First-principles data

1. cubic In3AlAs4 (P-43m), Se_As defect, atomically ordered alloy: r2SCAN+rVV10 with HSE06 band edges (remark: this method missed its lab check) highest thermodynamically stable charge state 1 e, lower end of the stable charge-state range 0.00 e